DFT (r2SCAN) run on Ga36ON36 [#8], spin polarization neglected finished: density = 6.07 g/cc, cohesion energy = 4.42 eV per atom
DFT (PBEsol) run on Cr3Ge [#223] finished: density = 8.18 g/cc, energy above the convex hull of competing phases = -145 meV/atom, Fermi-level density of states = 0.75 per eV per atom; vs experiment: density 7.68 g/cm³ (cubic, theoretical)
DFT (r2SCAN) run on Ho3Tl [#221] finished: density = 10.50 g/cc, Fermi-level density of states = 0.66 per eV per atom
DFT (r2SCAN) run on Ti4Ni2P3 [#38] finished: density = 5.67 g/cc, energy above the convex hull of competing phases = 15 meV/atom, cohesion energy = 5.37 eV per atom, Fermi-level density of states = 0.55 per eV per atom